MnZn2WO6 (P1) (spins 120° spiral) was studied in HSE06 hybrid DFT, where its magnetization M equals 0.00 μB/atom.
La2FeRhO6 (R-3) was studied in HSE06 hybrid DFT, where its magnetization M equals 0.50 μB/atom.
Within DFT (PBEsol), ScTiCu2 (P4/mmm) is found to have a magnetization M of 0.15 μB/atom.
FeNbF6 (Fm-3m) (spins ferromagnetic) was studied in DFT-LDA, where its magnetization M equals 0.38 μB/atom.
Within DFT (PBEsol), CoPd2 (Immm) (spins up-up-down-down) is found to have a magnetization M of 0.00 μB/atom.
CsUAuS3 (Cmcm) was studied in DFT-LDA, where its magnetization M equals 0.33 μB/atom.
CrBi4Te7 (C2/m) (-0.8% biaxial strain in the (010) plane) was studied in DFT (PBEsol), where its magnetization M equals 0.33 μB/atom.
Within DFT (PBEsol), CrPt9Au2 (P4/mmm) (remark: doubtful) is found to have a magnetization M of 0.22 μB/atom.
Within r2SCAN+D3(BJ), ZnIrF6 (R-3) is found to have a magnetization M of 0.12 μB/atom.
Within DFT (PBEsol), Li5MnPt6 (Immm) (spins ferromagnetic) is found to have a magnetization M of 0.33 μB/atom.
Within DFT-LDA, ZrCo5 (F-43m) is found to have a magnetization M of 0.99 μB/atom.
Mn2FeAl3 (P4/mmm) (+2% biaxial strain in the (001) plane) was studied in DFT (PBEsol), where its magnetization M equals 0.00 μB/atom.
VSn4S10 (P-3m1) (on the lattice of VSn4Se10) was studied in BEEF-vdW, where its magnetization M equals 0.07 μB/atom.
Within rev-vdW-DF2, CoCuO4 (I4_1md) (on the lattice of IrCuO4) is found to have a magnetization M of 0.38 μB/atom.
Li3UO4 (P2/c) was studied in HSE06 hybrid DFT, where its magnetization M equals 0.12 μB/atom.
Within DFT-LDA, IrCo3Ag3Cu (P-4m2) is found to have a magnetization M of 0.72 μB/atom.